Computed values

formula	space group	case	method	remark	result
tetragonal ordered CdSe<sub>0.5</sub>S<sub>0.5</sub>	#115	-	PBEsol	-	Γ-point frequency of the computational cell's topmost phonon branch 270.7 cm^-1; mixing enthalpy with respect to F-43m CdS and F-43m CdSe 5.753 meV/atom
trigonal Cd2 Hg1 Se2 Te1	#156	-	Stillinger-Weber (force field)	without LO-TO splitting	highest Γ-point phonon frequency 249 cm^-1
cubic perovskite barium stannate	-	Co<sub>Sn</sub>, sublattice concentration 1/8	HSE06	-	calculated HOMO-LUMO gap 1.700 eV; net spin magnetic moment per cell 5 μB; highest spin moment of any atom 3.394 μB
Fe1 Ga6 Y2	-	(111) slab, around 15 Å in thickness, indices relative to the ordered structure's axes, outermost Ga exchanged for In	PBEsol	-	total magnetic moment per atom 0.2 μB/atom
orthorhombic Al4 Cu1 Ru3	#47	Al<sub>Ru</sub><sup>0</sup> (8-fold site), 32-atom supercell, referenced to the pure elements	r2SCAN+SOC	doubtful: it includes the strain energy of another functional's geometry	ΔE<sub>f</sub> 1.3 eV
AlB2-type NbB2	P6/mmm	-	LAK	-	density of states within about 0.4 eV of the Fermi energy 0.347 states/eV per atom
hexagonal Ge3 La1 Ti1	#194	V<sub>La</sub><sup>0</sup>, 30-atom supercell, referenced to the pure elements	SevenNet-0 (machine-learned potential)	-	ΔE<sub>f</sub> 3.8 eV
trigonal Bi1 Cd1 Cl6 K1	#149	V<sub>Cl</sub><sup>0</sup>, simulation box of 27 atoms	r2SCAN+D3(BJ)	-	net spin magnetic moment per cell 1 μB; highest spin moment of any atom 0.369 μB
hexagonal Al3 Co2 Pd1 Zr3(10-10) surface	#189	slab thickness = 12.0 Å	r2SCAN	-	surface energy γ 2.3 J/m^2
monoclinic La2 O9 Si1 Ti2	#12	Ce<sub>La</sub> (19-fold site), sublattice concentration 1/4	mBEEF	doubtful: it includes the strain energy of another functional's geometry	ΔE<sub>sub</sub> 0.5 eV
tetragonal ordered Sn<sub>0.4</sub>Si<sub>0.6</sub>	#119	-	HSE06	-	calculated largest energy gap near the Fermi level 0.554 eV; calculated HOMO-LUMO gap 0.554 eV
tetragonal ordered Fe<sub>2</sub>Ga<sub>0.5</sub>Al<sub>2.5</sub>(110) surface	#123	slab thickness = 8.2 Å	PBEsol	-	total magnetic moment per atom 0.4 μB/atom
pyrochlore gadolinium titanate	-	Y<sub>Gd</sub>, sublattice concentration 1/8	PBEsol	-	cell length a 10.12 Å; average distance from the dopant site to its 2 nearest neighbors 2.159 Å; change in average atomic volume -0.278 %
cubic Br6 Cs2 Mo1	#225	V<sub>Cs</sub><sup>0</sup>, simulation box of 36 atoms	PBEsol+DMFT	-	largest lasting magnetic moment of any d shell in the paramagnetic regime 1.673 μB; largest instantaneous d-electron local moment 2.199 μB
BaLaTi2O6	P4/mmm	-	PBEsol+DMFT	-	largest lasting magnetic moment of any d shell in the paramagnetic regime 0.190 μB; largest instantaneous d-electron local moment 1.257 μB
triclinic Al1 P1 S3 Se1	#1	Hg<sub>Al</sub>, sublattice concentration 1/6	LDA	doubtful: it includes the strain energy of another functional's geometry	ΔE<sub>sub</sub> 3.0 eV